crystal	symmetry	system	method	remark	result
otherwise clean Si(001)-2×1, strained by +1.5% in its plane	-	reaction Cl* + H* → HCl(g) (recombinative desorption) at neighbouring atoms of two dimers in one row (Si-Cl and Si-H), 2.44 nm² cell	r²SCAN+rVV10	this method missed its lab check on barriers; no saddle was found	activation barrier 2.87 eV
loss of one Cl atom from adsorbed SiHCl2 to the Ru(0001) surface, leaving SiHCl* and Cl*	-	-	harmonic transition-state theory on RPBE//rev-vdW-DF2	the barrier may be far too high, as the path may not begin at the reactant's lowest pose	log10 of the forward rate constant in s⁻¹ (200 °C) 4.1; log10 of the forward rate constant in s⁻¹ (300 °C) 5.5; log10 of the forward rate constant in s⁻¹ (400 °C) 6.5; log10 of the backward rate constant in s⁻¹ (300 °C, per site at unit coverages) 1.0
amorphous InGaZnO4 of low density (4.75 g/cm³)	-	In atom (with a share of the trapped electrons; neighbours O at 2.01, 2.19 and 2.31 Å; nearest metal In at 2.72 Å; 2.7 Å from the defect) at interstitial H (charge -1; as a hydroxyl; nearest metals Zn at 2.6 Å, Zn at 2.6 Å, In at 2.7 Å, Ga at 2.8 Å and Ga at 3.1 Å)	DFT (r2SCAN)	not checked against measurements; a learned potential made the glass; metals trap two of the electrons, and in HSE06 such forms are almost never as stable as charge +1; without the cell's charged background, about 0.2 eV higher per unit of positive charge; with the core hole its sign may differ	initial-state In 1s binding-energy shift (relative to its element's mean in the defect-free film) 0.46 eV; initial-state In 1s binding-energy shift (relative to the same atom without the defect) 0.36 eV
OH-terminated amorphous SiO2 (4.1 OH nm⁻²)	-	reaction O-H* + HfCp(NMe2)3 → O-Hf(C5H5)(NMe2)2* + HNMe2 (HfCp(NMe2)3 = (cyclopentadienyl)tris(dimethylamido)hafnium) at a full inhibitor layer of (dimethylamino)trimethylsilane (bound by SiMe3(NMe2) + H* → SiC3H9* + C2H7N; 2.8 per nm²), 1.45 nm² supercell	ωB97M-V//r²SCAN+rVV10	not checked against measurements; a spectator ligand has slipped on or left its metal; one patch of a glass that a learned potential made; the slab has a lower form	reaction energy (from the separated reactants to the adsorbed products) 0.85 eV
oxygen-deficient Mg-doped rutile TiO2 (1 Ti-site Mg and 1 O vacancy in 8 f.u.)	-	most stable candidate in the search, (101) layer of P1 symmetry locked in plane to the RuO2 lattice, rutile prototype axes	DFT-PBEsol	not checked against measurements; for one orientation of the dopants; the cell is polar, so this may be a frozen ferroelectric's response; undoped rutile TiO2 comes out much too soft; includes local shifts around the defects	ionic polarization from formal charges 15.4 μC/cm²
4H-silicon carbide	P63mc	C_{Si}-H_{i} complex, 4H polytype, charge +1, Cs symmetry, atom: the defect's C, with 3 C and 1 H as neighbours	DFT (r2SCAN)	-	single-atom (Einstein) wavenumber (stiffest axis, with all other atoms held) 812 cm-1; single-atom (Einstein) wavenumber (middle axis, with all other atoms held) 807 cm-1; single-atom (Einstein) wavenumber (softest axis, with all other atoms held) 658 cm-1
process SiHBr2(g) + e⁻ → SiHBr(g) + Br⁺(g) + 2e⁻	-	-	CCSD(T)//ωB97X-D3(BJ)	not checked against measurements	thermochemical threshold energy at 0 K 14.24 eV
clean TiN (100) facet	-	reaction Si2Cl6 → SiCl3* + SiCl3*, 1.16 nm² supercell, gas pressure 10 Pa	transition-state theory on rev-vdW-DF2//r²SCAN+rVV10	this method missed its lab check on sticking probabilities; with estimated vibrations	log10 of the reverse rate constant in s⁻¹ (250 °C) 6.8
OH-terminated amorphous HfO2 (6.7 OH nm⁻²)	-	reaction O-H* + Hf(NMe2)4 → O-Hf(NMe2)3* + HNMe2 (Hf(NMe2)4 = tetrakis(dimethylamido)hafnium) at a full inhibitor layer of trimethoxy(phenyl)silane (bound by SiPh(OMe)3 + H* → SiC8H11O2* + CH4O; 2.5 per nm²), 1.19 nm² supercell, gas pressure 10 Pa	transition-state theory on optB88-vdW//r²SCAN+rVV10	not checked against measurements; from a constrained structure, not a true saddle; one patch of a glass that a learned potential made; the final products' energy is unknown; with estimated vibrations	log10 of the net rate per site in s⁻¹, ignoring competing reactions (150 °C) -46.8; log10 of the net rate per site in s⁻¹, ignoring competing reactions (250 °C) -38.9; log10 of the net rate per site in s⁻¹, ignoring competing reactions (350 °C) -33.5
θ-copper dialuminide	I4/mcm	(100)-oriented single crystal, current direction [001], completely diffuse boundary scattering at the surfaces	r²SCAN + a Boltzmann size-effect model	not checked against measurements; its bulk resistivity comes from a calculation that missed its lab check	square-wire resistivity at 295 K (5 nm wide) 18.4 μΩ cm; square-wire resistivity at 295 K (10 nm wide) 12.1 μΩ cm; square-wire resistivity at 295 K (20 nm wide) 8.77 μΩ cm
reaction ZrFCl3(g) + e⁻ → ZrFCl2⁺(g) + Cl(g) + 2e⁻	-	-	B2GP-PLYP-D3(BJ)//ωB97X-D3(BJ)	not checked against measurements	thermochemical threshold energy at 0 K 12.86 eV
hydroxylated α-Al2O3 (0001) facet with bridge-bonded OH at a surface concentration of 15.3/nm²	-	surface O atom (bonded to H and 2 Al, and to C of the adsorbate; donating 2 H bonds to O; 0.1 Å above the adsorbate-free surface's top heavy atom) beside intact adsorbed CF2, θ = 0.73 nm⁻²	PBEsol ΔSCF on r²SCAN+rVV10 geometries	its lab check passed, but had no case like this	core-level O 1s binding energy (from the vacuum level of the adsorbate-free surface, calibrated to one measured line) 537.18 eV; core-level O 1s binding-energy shift (relative to the substrate's own line) 2.84 eV
an extra In atom in silicon-rich hydrogenated amorphous silicon nitride (SiN:H) with 13% H	-	charge +3, Fermi level at mid-gap, mean over cells' lowest sites	DD-PBE0 on r²SCAN geometries	not checked against measurements; the glass is a bond-switching model	solution energy (against a free In atom) 2.27 eV
S-doped β-Ga2O3 (C2/m, 2.78% of O sites substituted, 1.6×10²¹ cm⁻³)	-	periodic array of neutral dopants, site beside 3 Ga (1 of them tetrahedral), at the undoped r2SCAN lattice, no spin-orbit coupling	DFT (r2SCAN)	not checked against measurements	band velocity relative to the undoped band's (corrected for the array's band folding, conduction band, at the level that one electron per dopant would reach) 1; spectral weight kept by the unfolded band (conduction band, at the level that one electron per dopant would reach) 96 %; share of the band on S (conduction band, at the level that one electron per dopant would reach) 1.7 %; share of the band on the replaced atom before doping (conduction band, at the level that one electron per dopant would reach) 1.5 %
CH3CH(CH2)OH adsorbed on Ir(111)	-	-	RPBE//rev-vdW-DF2	the same calculation in rev-vdW-DF2 missed its lab check	formation energy (against CH4(g), H2O(g) and H2(g)) 3.07 eV
gas-phase reaction BaCp2 + H2O → BaCp(OH) + CpH	-	-	PBE0-D3(BJ)	-	magnitude of the transition state's imaginary frequency 679 cm-1; O-H distance in the transition state (breaking bond) 1.435 Å; Ba-C distance in the transition state (breaking bond) 3.169 Å; C-H distance in the transition state (forming bond) 1.270 Å; Ba-O distance in the transition state (forming bond) 2.440 Å
Cu3Au-type Au3Li	-	cell and coordinates from the r²SCAN meta-GGA	r²SCAN + Boltzmann transport with a constant mean free path	not checked against measurements	transverse orbital magnetoresistance Δρ/ρ (averaged over three axes, with field times mean free path at 100 T nm) 2.7 %; transverse orbital magnetoresistance Δρ/ρ (averaged over three axes, with field times mean free path at 1000 T nm) 56 %; longitudinal orbital magnetoresistance Δρ/ρ (averaged over three axes, with field times mean free path at 100 T nm) 0.65 %; longitudinal orbital magnetoresistance Δρ/ρ (averaged over three axes, with field times mean free path at 1000 T nm) 15 %
YNi2Ge2	I4/mmm	-	DFT (r2SCAN)	not checked against measurements	electron-phonon coupling constant λ 0.449; transport electron-phonon coupling constant λ_tr (along a) 0.542; transport electron-phonon coupling constant λ_tr (along c) 0.419; logarithmic average phonon energy ω_log 12.8 meV
Mo(110) (clean surface)	-	Cl atom (in Cl4W; bonded to W, and to Mo of the surface; one of 2 alike) of the adsorbed product of the step WCl5 → WCl4* + Cl*, θ = 0.89 nm⁻²	RPBE ΔSCF on r²SCAN+rVV10 geometries	not checked against measurements; the product may have lower forms	core-level Cl 2p3/2 binding-energy shift (relative to Cl bonded to H in gaseous HCl, after adding the adsorbate-free surface's work function) -3.87 eV
otherwise hydrogen-terminated Si(110) surface	-	reaction Cl* + H* → HCl(g) (recombinative desorption) at two top atoms that surface each other across a trough (Ge-Cl and Ge-H), 1.25 nm² surface cell	RPBE//r²SCAN+rVV10	not checked against measurements	reaction energy (to the separated products) 1.85 eV